Formula  Space group  Case  Method  Electron band mass [m_e]
TaCuS3  Pnma  +2% (001) biaxial strain  optB88-vdW  1.09